Computed values

- LiIn₇Ge₇O₂₄(SO₄) (space group No. 1), treated as non-magnetic: r²SCAN volume 12.8 Å³ per atom
- NaGeO(OH)₃ (space group No. 148): HSE06 computed band gap 5.87 eV
- La6AsS5 (space group C2/m): r²SCAN shear modulus 43 GPa, Young's modulus 110 GPa
- Ge₂Si₁₇ (space group No. 146): HSE06 net moment 0.00 μB per atom
- defect chalcopyrite ZnGa₂S₄: r²SCAN electronic permittivity by r2SCAN 5.50
- Pd2AuCd (space group P4/mmm): r²SCAN volume 16.5 Å³ per atom
- Ti₄V₂O₁₃ (space group No. 12): r²SCAN+rVV10 shear modulus 43 GPa, Young's modulus 111 GPa
- Hg₄Zr₁₁N₁₀ (space group No. 164): r²SCAN volume 14.4 Å³ per atom